r²SCAN run on monoclinic LaAc4Pt4 intermetallic (space group C2/m) finished: incompressibility = 48 GPa